Simulation summary

Calculations on LaY2In3Se6 (C2/m, No. 12) with r2SCANh (remark: doubtful: it includes the strain energy of another functional's geometry) yield a mixing enthalpy with respect to R-3m YInSe2 and R-3m LaInSe2 of 4.356 meV/atom.